Task: estimate the TM result for Ba₄SbP (Cmcm) (remark: doubtful: it includes the strain energy of another functional's geometry).
Answer: excess enthalpy over a mechanical mixture of I4/mmm Ba₂Sb and I4/mmm Ba₂P 27.49 meV atom⁻¹